Q: What does PET-MAD-S 1.6 (machine-learned potential) give for Ca$_{2}$MgZn$_{3}$ in R-3m?
A: The lowest optical phonon at the zone centre (negative if imaginary) is 80.05 cm⁻¹.

Task: estimate the MS-PBEl result for MgHg$_{2}$ZnS$_{4}$ in P3m1.
Answer: hole mass (harmonic mean over directions) 0.326 m_e